HSEsol gives LiAgCdGeSe3Te (P1) (remark: doubtful: it includes the strain energy of another functional's geometry) a mixing energy relative to Li2CdGeSe3Te and Ag2CdGeSe3Te in the Cm structure of -4.239 meV/atom. mBEEF predicts that Li3AgCd2Ge2Se6Te2 (P1) (remark: doubtful: it includes the strain energy of another functional's geometry) has a mixing energy relative to Li2CdGeSe3Te and Ag2CdGeSe3Te in the Cm structure of -0.471 meV/atom.